Computed values

formula; symmetry; system; functional; remark; hole mass (harmonic mean over directions) [m_e]
Ga2Se2Te; I41md; -; LDA; doubtful; 0.411
Pt2Ge2TeSe; P21; 4 + 4 superlattice; r²SCAN; doubtful; 0.256
ordered MgGe₀.₅Si₀.₅N₂; #82; -; PBEsol; doubtful; 1.379
LiLuPdSi; #216; -; LDA; -; 0.255